Calculated properties

Crystal	Symmetry	System	Functional	Remark	Result
initially clean amorphous Al2O3 after adsorption of 5.4 HCl/nm²	-	removal of one surface atom as H2O(g), 1.11 nm² surface cell	HSE06//r2SCAN+rVV10	not checked against measurements; a rebuilt layer, which a real surface needn't reach; an upper bound; one patch of a glass that a learned potential made	minimum removal energy over the sites sampled, any ligands coming from the surface 1.04 eV
germanium (100) surface, initially bare with p(2×2) buckled dimers, after adsorption of 1.6 × 10¹⁴ HCl molecules/cm²	-	removal of one surface atom as GeCl(g), 1.28 nm² surface cell	HSE06//r2SCAN+rVV10	not checked against measurements; an upper bound	minimum removal energy over the sites sampled, any ligands coming from the surface 4.69 eV
clean (111) facet of Cu	-	RuO4 adsorbed on a full inhibitor layer of benzenethiol (bound by PhSH → C6H5S* + ½ H2; 5.4 per nm²), less one molecule per cell,, cell footprint 1.48 nm², gas pressure set to 10 Pa	transition-state theory on optB88-vdW//r2SCAN+rVV10	not checked against measurements; it binds more strongly between the inhibitors; the adsorbed precursor is ionized, so this holds only at about one per cell; with estimated vibrations	log₁₀ of the equilibrium fractional surface coverage of the undissociated molecule at 250 °C, reactions excluded -4.1
Si	#227	(111) equi-biaxial tensile straining with free Poisson relaxation perpendicular to the plane	DFT-r2SCAN	-	ΔV/V0 at 12% biaxial strain 21.1 %; ΔV/V0 at 14% biaxial strain 24.8 %; ΔV/V0 at 16% biaxial strain 28.6 %; ΔV/V0 at 18% biaxial strain 32.5 %; ΔV/V0 at 20% biaxial strain 36.5 %; ΔV/V0 at 22% biaxial strain 40.4 %
amorphous HfO2 surface with an OH density of 6.7 nm⁻²	-	(cyclopentadienyl)tris(dimethylamido)hafnium adsorbed on a full inhibitor layer of butylphosphonic acid (bound by BuPO3H2 + OH* → PC4H10O3* + H2O; 3.3 per nm²), 1.19 nm² supercell	optB88-vdW//r2SCAN+rVV10	not checked against measurements; one patch of a glass that a learned potential made	molecular ΔE_ads (negative for binding) -1.14 eV
amorphous oxide of In and Ga in the atomic ratio 1:1	-	In atom (bonded to 5 O; to 6 O without the defect; 2.74 Å from the defect) at interstitial H (charge -1; as a hydroxyl; nearest metals Ga at 2.4 Å, In at 2.6 Å, In at 2.7 Å, Ga at 2.8 Å and Ga at 2.9 Å)	DFT-r2SCAN	not checked against measurements; a learned potential made the glass; the structure isn't a minimum in HSE06; metals trap two of the electrons, and in HSE06 such forms are almost never as stable as charge +1; includes a lasting rearrangement of the glass; without the cell's charged background, about 0.2 eV higher per unit of positive charge; with the core hole its sign may differ	In 1s XPS binding energy shift (initial-state approximation) referenced to the mean of all In sites in the defect-free film -0.18 eV; In 1s BE shift (initial state only, same atom, defective minus pristine) 0.33 eV
amorphous Ga2O3	-	metal atom (of those within 4 Å) whose 1s level changes most at interstitial H (charge +1)	r2SCAN ΔSCF	not checked against measurements; a learned potential made the glass; without the cell's charged background, about 0.2 eV higher per unit of positive charge; some sites include a lasting rearrangement of the glass	ΔEB(Ga 2p) relative to the Ga average in the defect-free film (mean of 16 sites where the atom is Ga) 0.26 eV; minimum Ga 2p core-level shift (CLS) across 16 Ga sites, referenced to the mean Ga binding energy in the defect-free film -0.46 eV; Ga 2p chemical shift with respect to the average Ga 2p binding energy in the defect-free film, highest of 16 sites where that atom is gallium 0.73 eV; mean Ga 2p binding energy of the 5 sites bound to 4 O minus that of all Ga atoms in the defect-free film 0.48 eV; mean Ga 2p binding energy of the 10 sites bound to 5 O minus that of all Ga atoms in the defect-free film 0.23 eV
gas-phase dissociation GeMe3(NC4H8)⁺ → GeMe3 + NC4H8⁺ (rearranged)	-	ligand: pyrrolidino	ωB97M-V//ωB97X-D3(BJ)	not checked against measurements	ΔE_diss(0 K) 1.43 eV
gas-phase reaction YHCl2 → YCl2 + H	-	-	PBE0-D3(BJ)	not checked against measurements	ΔH_diss(298 K) of the bond 281.6 kJ mol⁻¹; ΔS_rxn at 298 K and 1 bar 102 J/(mol K)
a 3-layer stack of H-MoTe2 in AbA CaC AbA stacking	-	sites lettered from the bottom, anions in capitals, in an applied vertical field D/ε0, positive upward, atoms held fixed	rev-vdW-DF2	not checked against measurements	out-of-plane electronic sheet polarizability divided by ε_0 (slope of the potential step as a function of field) 19.19 Å
HCOOH on the 0.5 ML threefold-O (2×1) precovered Mo(110) surface	-	intact molecule, surface coverage 0.89 nm^-2	r2SCAN+rVV10	not checked against measurements; at best metastable, as a reacted form is lower in r2SCAN+rVV10	Ead (negative values indicate attraction to the surface) -1.25 eV
N-doped amorphous In-Ga-O (one N_O, In:Ga = 2:1)	-	O position with first-shell Ga at 1.87, 1.89 Å and In at 2.41, 2.47 Å in the undefected host, EF at the CB minimum, (1/2)N2 and (1/2)O2 as energy references	HISS	a learned potential made the glass; not checked against measurements, and a related check on crystals missed; a single hole may be bound too weakly; one site in one model; a lower form of another sort isn't counted	formation energy at charge 0 4.83 eV
elementary step CHNH* + * → CNH* + H* on Rh(111)	-	-	rev-vdW-DF2	-	C-H bond length in the transition state (breaking bond) 1.42 Å; imaginary frequency of the transition state (magnitude, rigid slab) 603 cm-1; net Bader charge on the adsorbate in the activated complex -0.33 e; ZPE correction to Ea,fwd -0.17 eV
AlEt3 adsorbed on AlN(0001), with NH2 on three in four of the top Al atoms and NH3 on the rest	-	intact molecule, surface coverage 1.00 nm^-2	RPBE-D3//r2SCAN+rVV10	not checked against measurements; the slab has an unscreened polarization field; counts from the monomer, though the vapour can be largely dimers	Ead (negative values indicate attraction to the surface) -1.15 eV
Si (Fd-3m) with Tl on 3.12% of the Si sites (1.5×10²¹ cm⁻³)	-	periodic array of neutral dopants, at the undoped r2SCAN lattice, no spin-orbit coupling	LAK on r2SCAN geometries	not checked against measurements	Fermi level penetration into the valence band (rigid bands of the pure host, same hole density) 0.392 eV; DOS(EF) of the pristine host under equivalent rigid-band hole doping 6.4e+21 per eV per cm³
Cl on the Al site at the coincidence interface between NiAl(110) and Ta-terminated TaN(0001) in the WC structure	-	one impurity atom per 1.51 nm², near-coincidence match of 13:20 surface cells, in-plane rotation 16.1°, misfit accommodated by straining TaN 1.5% and -0.6%	DFT-r2SCAN	this method missed its lab check; an idealized interface, with no sites tried inside the TaN; the host has moments that may be an artifact; the conductor would break within itself first	Rice-Wang strengthening energy per solute atom (positive = strengthening, negative = embrittling), solute remaining on the TaN surface -3.56 eV; solute effect on work of separation, ΔW_sep per unit area, solute on the TaN cleavage surface -0.38 J/m²
SiH4 on amorphous SiO2 with 4.1 Si-CH3 groups/nm²	-	intact molecule, surface coverage 0.69 nm^-2	RPA@PBEsol//r2SCAN+rVV10	not checked against measurements; one small patch, and a learned potential made the glass	Ead (negative values indicate attraction to the surface) -0.20 eV
polar orthorhombic (Pca21) ZrO2 with Ti on 12.5% of the cation sites	-	(111) film at +2% biaxial strain, one quasi-random Zr28Ti4O64 cell, single domain, axis 1 the long one and 3 along the polarization as counted from fluorite	DFT-PBEsol	not checked against measurements	piezoelectric tensor element e33 -3.12 C m⁻²; piezoelectric tensor element e31 -4.45 C m⁻²; piezoelectric tensor element e32 -3.53 C m⁻²; piezoelectric tensor element e15 -0.56 C m⁻²; piezoelectric tensor element e24 0.75 C m⁻²
MoN(CO)2 on Mo/N-terminated β-Mo2N(001)	-	-	rev-vdW-DF2	some starts fell apart, so it may be short-lived	nearest surface N distance from adsorbate Mo 2.03 Å; shortest bond between an Mo atom of the adsorbate and an Mo atom of the surface 2.69 Å; nearest surface Mo distance from adsorbate C 1.96 Å; nearest surface Mo distance from adsorbate O 2.20 Å; nearest surface Mo distance from adsorbate N 2.04 Å; longest Mo–C bond in the adsorbed species 2.21 Å
dissociative ionization of gas-phase GeH3F by electron impact to give GeH3⁺ + F + 2e⁻	-	-	PBE0-D3(BJ)//ωB97X-D3(BJ)	not checked against measurements	0 K thermochemical limit for the reaction 13.20 eV
amorphous InGaZnO4	-	O atom (bonded to 1 In, 1 Ga and 1 Zn; 3.58 Å from the defect) at an O vacancy holding one H (charge +1; as H on metal; the missing O was bonded to 1 In, 1 Ga and 1 Zn; nearest metals Zn at 2.0 Å, Ga at 2.0 Å, In at 2.5 Å, Ga at 2.7 Å and Ga at 3.1 Å)	DFT-r2SCAN	such values missed their lab check; a learned potential made the glass	¹⁷O C_Q 5.00 MHz; EFG asymmetry parameter η 0.62
aqueous conversion of [Cu(S2O3)(H2O)3]⁻ (tetrahedral, singlet, ligand bound by 1 S) to [Cu(S2O3)(H2O)2]⁻ (T-shaped, singlet, ligand bound by 1 S)	-	balanced by liquid water; ligand, in any protonation state: thiosulfate	ωB97M-V/SMD//B3LYP-D4 with 12 explicit outer waters and a learned potential's vibrations	not checked against measurements; unsure by about 10 kJ/mol	standard-state Gibbs free energy change (25 °C) 4.0 kJ mol⁻¹
gas-phase reaction As(NEt2)3 + H2O → As(NEt2)2(OH) + HNEt2	-	-	PBE0-D3(BJ)	not checked against measurements	reaction enthalpy change, ΔH_rxn (298 K) -21.6 kJ mol⁻¹; ΔS_rxn at 298 K and 1 bar 43 J/(mol K)
a-Si3N4 slab terminated by NH2 (4.3 nm⁻²) and NH (4.3 nm⁻²)	-	reaction Mo(MeCp)(CO)2(NO) → Mo(MeCp)(CO)(NO)* + CO (Mo(MeCp)(CO)2(NO) = dicarbonyl(methylcyclopentadienyl)(nitrosyl)molybdenum) at a full inhibitor layer of acetic acid (bound by AcOH + NH2* → C2H3O2* + NH3; 4.3 per nm²), less one molecule per cell,, cell footprint 1.16 nm², gas pressure set to 10 Pa	transition-state theory on rev-vdW-DF2//r2SCAN+rVV10	not checked against measurements; its edge-sharing tetrahedra may be unusually reactive; one patch of a glass that a learned potential made; the slab has a lower form; with estimated vibrations	common logarithm of the net per-site reaction rate in s⁻¹ at 150 °C, competition from other reactions ignored -16.5; common logarithm of the net per-site reaction rate in s⁻¹ at 250 °C, competition from other reactions ignored -13.7; common logarithm of the net per-site reaction rate in s⁻¹ at 350 °C, competition from other reactions ignored -11.8